Computed values

Calculations on Mg substituting for Co in Heusler FeCo2Ge (Fm-3m) (1 in 16) with SevenNet-l3i5 (machine-learned potential) yield a substitution energy E_sub of 0.9 eV.

With r2SCAN, we obtain for a Ta-on-Mg substitution in double perovskite MgLa2GeO6 (site fraction 1/4) a substitution energy E_sub of 4.8 eV.

With HSE06+D3(BJ), we obtain for a Na-on-Ti substitution in 1T-titanium disulfide (site fraction 1/9) (remark: doubtful: it includes the strain energy of another functional's geometry) a substitution energy E_sub of 6.3 eV.

Calculations on a Zn-on-Al substitution in cubic intermetallic HfRuCoAl (F-43m) (site fraction 1/8) with MACE-MPA-0 (machine-learned potential) yield a substitution energy E_sub of 1.2 eV.

With PET-OMat-S (machine-learned potential), we obtain for a Se-on-As substitution in monoclinic In4AlP3As2 (Cm) (site fraction 1/6) a substitution energy E_sub of -0.4 eV.

With r2SCAN, we obtain for a Sb-on-Bi substitution in monoclinic Ca2ScBiO6 (calcium scandium bismuth oxide) (P21/c) (site fraction 1/4) (remark: doubtful) a substitution energy E_sub of -2.7 eV.

With SevenNet-l3i5+D3(BJ) (machine-learned potential), we obtain for In substituting for Si in Cu2SiS3 (Cmc21) (1 in 6) a substitution energy E_sub of 0.6 eV.

With SevenNet-l3i5 (machine-learned potential), we obtain for a Sb-on-Ir substitution in arsenopyrite-type iridium pernitride (site fraction 1/16) a substitution energy E_sub of 0.2 eV.

With r²SCAN+SOC, we obtain for a Zr-on-Sc substitution (11-fold site) in trigonal Sc6RuP2 (scandium ruthenium phosphide) (P31m) (site fraction 1/18) (remark: doubtful: it includes the strain energy of another functional's geometry) a substitution energy E_sub of -0.1 eV.

With PBEsol, we obtain for a Zr-on-Sn substitution in LiNbO3-type zinc metastannate (R3c) (site fraction 1/8) a substitution energy E_sub of -5.0 eV.

With mBEEF, we obtain for an As-on-O substitution (next to 2 Mo and 1 Zn) in hexagonal Zn2Mo3O8 (zinc molybdenum oxide) (P63mc) (site fraction 1/16) (remark: doubtful: it includes the strain energy of another functional's geometry) a substitution energy E_sub of 5.8 eV.

Calculations on a S-on-O substitution in tetragonal BaLu2O4 (barium lutetium oxide) (I41/amd) (site fraction 1/16) with MACE-MPA-0 (machine-learned potential) yield a substitution energy E_sub of 2.8 eV.

With rVV10, we obtain for Br substituting for C in AgNCO (P21/m) (1 in 8) a substitution energy E_sub of 4.5 eV.

Calculations on Sr substituting for Y (12-fold site) in Y4CuIn (P21/m) (1 in 16) with PBEsol yield a substitution energy E_sub of 0.5 eV.

Calculations on an As-on-Te substitution in tetragonal Ga2Se2Te (I41md) (site fraction 1/6) with PBEsol yield a substitution energy E_sub of 1.3 eV.

Calculations on a Bi-on-vanadium substitution in monoclinic SrVO3 (strontium vanadium oxide) (P21/m) (site fraction 1/6) with PBEsol yield a substitution energy E_sub of 4.0 eV.

With rMS-RPBEl, we obtain for a Ge-on-Al substitution (next to 3 P and 1 Sb) in rhombohedral Al5PAsSb3 (R3m) (site fraction 1/20) (remark: doubtful: it includes the strain energy of another functional's geometry) a substitution energy E_sub of 1.5 eV.

With SevenNet-0 (machine-learned potential), we obtain for Sb substituting for Si in Al2SiO5 (Pnnm) (1 in 4) a substitution energy E_sub of 6.6 eV.

With PBEsol, we obtain for a Cu-on-Mn substitution (site 3 of 3) in tetragonal La2Mn3RhP4 (lanthanum manganese rhodium phosphide) (P-4m2) (site fraction 1/9) a substitution energy E_sub of 0.8 eV.

With SevenNet-0 (machine-learned potential), we obtain for an In-on-Cd substitution (site 1 of 3) in tetragonal Cd6S5Se (P-4m2) (site fraction 1/12) a substitution energy E_sub of -0.1 eV.

Calculations on a Sn-on-Nb substitution in hexagonal Nb3Te4 (niobium telluride) (P63/m) (site fraction 1/12) with HSE06 yield a substitution energy E_sub of 2.5 eV.

With rVV10, we obtain for a Sb-on-Se substitution (site 2 of 2) in monoclinic Se2S (P21) (site fraction 1/24) a substitution energy E_sub of 0.3 eV.

With MS0, we obtain for a Ge-on-Si substitution in monoclinic MgInSiN3 (Cc) (site fraction 1/8) (remark: doubtful: it includes the strain energy of another functional's geometry) a substitution energy E_sub of 2.3 eV.

With r²SCAN+rVV10, we obtain for a Li-on-Cu substitution in tetragonal LaCu2Sb2Se2O4 (I4/mmm) (site fraction 1/8) a substitution energy E_sub of -1.4 eV.